With r²SCAN, we obtain for Ba2Y2CuPtO8 [No. 62] a stiffness coefficient c11 of 200 GPa, a stiffness coefficient c12 of 78.7 GPa, a stiffness coefficient c13 of 92.0 GPa, a stiffness coefficient c22 of 274 GPa, a stiffness coefficient c23 of 82.4 GPa and a stiffness coefficient c33 of 212 GPa.